r²SCAN+rVV10 gives Ge2SbSe3 (P-1) a lattice constant a of 3.717 Å, a lattice constant b of 7.885 Å and a lattice constant c of 10.60 Å.